GdGaO3 (Pnma) by r2SCAN meta-GGA → avg. spin mag. moment per Gd (own + induced) 7 Bohr magnetons